Calculations on Sr$_2$MoWO$_8$ in I$\bar{4}$m2, no. 119 with DFT-LDA (remark: doubtful: it includes the strain energy of another functional's geometry) yield an excess enthalpy over a mechanical mixture of I41/amd SrWO$_4$ and I41/amd SrMoO$_4$ of 0.017 meV/atom.
Calculations on Pt substituting for Ru in SrRuIrSi2 in I-4m2 (1 in 5) with r2SCAN meta-GGA yield a length of lattice vector a of 4.163 Å, a c lattice constant of 10.41 Å, a mean dopant-site bond length (CN = 4) of 2.455 Å and a ΔV$_{atom}$/V$_{atom}$ of -0.257 %.
Calculations on Ba2Ag in I4/mmm with r2SCAN meta-GGA yield a calculated energy gap of 0.0 eV.
Calculations on the Hf$_{V}$ defect in VPt$_7$Ge$_2$ in I4/mmm, no. 139 (1 in 5) with DFT (PBEsol) yield a ΔE$_{sub}$ of -2.6 eV.
Calculations on Pt substituting for Si in akimotoite (MgSiO3) in R-3 (1 in 8) with DFT (PBEsol) yield a ΔE$_{sub}$ of 7.2 eV.
With r2SCAN meta-GGA, we obtain for the (11-20) surface of TiNb3C2As2 in P3m1 (4.9 Å film) a vacuum work function of 4.1 eV.
Calculations on the Mg$_{i}$ (q = 0) defect in Mg$_{14}$GaSn in Amm2, no. 38 (32-atom cell, from the pure elements) with r2SCAN meta-GGA yield a formation enthalpy of 1.3 eV.
Calculations on a thin film exposing the (10$\bar{1}$0) face of SrMgAg$_2$Ga$_2$ (about 12 Å thick) with vdW-DF3-opt1 yield a vacuum work function of 4.4 eV.
Calculations on Mg$_4$IrCu (110) in P4/mmm, no. 123 (9.1 Å film) with HSE03 (remark: doubtful: it includes the strain energy of another functional's geometry) yield a surface energy σ of 1.3 J/m².
With r2SCAN meta-GGA, we obtain for the Cl$_{S}$ defect (next to 3 W) in a sheet of TaW$_2$SnS$_8$ (1 in 32) a length of lattice vector a of 3.306 Å, a lattice parameter b of 11.69 Å, a vertical distance between the top and bottom atoms of 3.209 Å, a mean dopant-site bond length (CN = 3) of 2.482 Å and an areal strain based on area per atom of -0.103 %.
Calculations on a sheet of ZrPt2Se4Te2 in Cm (1 layer) with rVV10 yield a formation energy from the elements of -0.5 eV atom⁻¹.
Calculations on FeCoHfSi$_2$ in I$\bar{4}$m2, no. 119 with HSE06 hybrid DFT yield a calculated energy gap of 0.0 eV.
Calculations on the Va$_{Co}$ (q = 0) defect in Nb$_8$RhCo$_2$Sb$_4$ in I$\bar{4}$2m, no. 121 (30-atom cell) with r2SCAN meta-GGA yield an average nearest-neighbor outward relaxation at the defect site of -0.052 Å and a maximum host-atom displacement Δr$_{max}$ of 0.121 Å.
With HSE06 hybrid DFT, we obtain for the Va$_{Y}$ (q = 0) defect (site 2 of 2) in Y$_6$SiTe$_3$S$_2$ in C2/m, no. 12 (36-atom cell, from the pure elements) (remark: doubtful: it includes the strain energy of another functional's geometry) a formation enthalpy of 2.1 eV.
With DFT (PBEsol), we obtain for CoNi$_4$Al$_5$ in C2/m, no. 12 a formation energy from the elements of -0.7 eV atom⁻¹.
With rev-vdW-DF2, we obtain for a sheet of IrPt2S6 in C2/m (1 layer) a formation energy from the elements of -0.4 eV atom⁻¹.
Calculations on CaY$_8$ (110) in I4/mmm, no. 139 (7.5 Å film) with HSE06 hybrid DFT yield a calculated energy gap of 0.0 eV.
With MACE-MPA-0 (machine-learned potential), we obtain for Ti$_3$Ga$_2$O in P4$_1$32, no. 213 a formation energy from the elements of -1.2 eV atom⁻¹.
Calculations on the Ir$_{Ru}$ defect (14-fold site) in CaNb$_2$Ru$_3$ in P4/mmm, no. 123 (1 in 12) with MACE-MPA-0 (machine-learned potential) yield a ΔE$_{sub}$ of -0.1 eV.
Calculations on Zn substituting for Cd in wurtzite CdTe in P63mc (1 in 18) with SevenNet-0 (machine-learned potential) yield a ΔE$_{sub}$ of 0.0 eV.
Calculations on Ti4ZnGe7 in I-4m2 with r2SCAN meta-GGA yield a DOS within ~0.4 eV of E$_F$ of 0.372 states/eV per atom.
With PET-OMat-S (machine-learned potential), we obtain for LaFeSn$_3$ in I4mm, no. 107 a formation energy from the elements of -0.4 eV atom⁻¹.
With MS-PBEl, we obtain for Pb substituting for Tl in KTlI2 in R-3m (1 in 7) a net spin magnetic moment per cell of 0.999 Bohr magnetons and a largest on-site spin moment of 0.291 Bohr magnetons.
Calculations on the Va$_{Y}$ (q = 0) defect (next to 6 S) in Y$_3$SeS$_2$ in P$\bar{3}$m1, no. 164 (24-atom cell) with MS-B86bl yield a DOS within ~0.4 eV of E$_F$ of 0.399 states/eV per atom.
Calculations on Fe$_2$Pt$_3$Ni in P4/mmm, no. 123 with r2SCAN meta-GGA yield a formation energy from the elements of -0.3 eV atom⁻¹.
With DFT (PBEsol), we obtain for Cs$_2$Rh$_2$NiS$_4$ (110) in Fmmm, no. 69 (5.1 Å film) a DOS within ~0.2 eV of E$_F$ of 0.730 states/eV per atom, a spin polarisation near the Fermi level of -0.71 % and a largest on-site spin moment of 0.487 Bohr magnetons.
Calculations on Br substituting for Te (site 3 of 3) in Hf3ZrS5Te3 in P3m1 (1 in 12) with DFT-LDA yield a DOS within ~0.4 eV of E$_F$ of 0.293 states/eV per atom.
With DFT (PBEsol), we obtain for CrMnSb$_2$O$_8$ in Cmmm, no. 65 (remark: not the ground state; without LO-TO splitting) a highest Γ-point phonon frequency of 654 1/cm.
Calculations on the (101) surface of Pd5Cu4 in I4/mmm (6.7 Å film) with HSE06 hybrid DFT yield a calculated energy gap of 0.0 eV.
Calculations on In$_5$AsSb$_4$ (010) in Imm2, no. 44 (11.4 Å film) with HSE06 hybrid DFT yield a calculated energy gap of 1.0 eV.
Calculations on LaCrCl6 in Fm-3m with HSE06 hybrid DFT yield a calculated energy gap of 3.3 eV.
With WC, we obtain for V$_8$Al (110) in I4/mmm, no. 139 (6.3 Å film) a DOS within ~0.2 eV of E$_F$ of 1.894 states/eV per atom.